Computed values

According to PBEsol, NaBi2 (Fd-3m) (remark: doubtful: the k-mesh, or the interpolation on it, may be too coarse) has a density of states within about 0.2 eV of the Fermi level of 0.630 states/eV per atom.
According to optB88-vdW, Ta2NbMoC4 (Cm) (+1.6% biaxial strain in the (001) plane) has a density of states within about 0.2 eV of the Fermi level of 0.325 states/eV per atom.
At the PBEsol level, cubic perovskite CaNbO₃ (remark: doubtful) shows a density of states within about 0.2 eV of the Fermi level of 0.236 states/eV per atom.
According to r2SCAN, orthorhombic LaCoO₃ (Imma, no. 74) has a density of states within about 0.2 eV of the Fermi level of 0.098 states/eV per atom, a spin polarisation near the Fermi level of 93.65 % and a largest spin moment on one atom of 1.902 μB.
According to RPBE, orthorhombic Hf₂TiWSi₄ (Pmmm, no. 47) (at 12 GPa) has a density of states within about 0.2 eV of the Fermi level of 0.509 states/eV per atom.
At the r2SCAN level, cubic Ba₂RuNbO₆ (Fm3̄m, no. 225) shows a density of states within about 0.2 eV of the Fermi level of 0.329 states/eV per atom, a spin polarisation near the Fermi level of -99.90 % and a largest spin moment on one atom of 0.813 μB.
According to PBEsol, tetragonal HgBa₂CuO₄ (P4/mmm, no. 123) (+0.5% uniaxial strain along [100]) has a density of states within about 0.2 eV of the Fermi level of 0.089 states/eV per atom and an energy relative to the unstrained cell of 0.130 meV/atom.
According to LDA (VWN), hexagonal CuNi (P6̄m2, no. 187) (remark: doubtful) has a density of states within about 0.2 eV of the Fermi level of 0.894 states/eV per atom and a largest spin moment on one atom of 0.000 μB.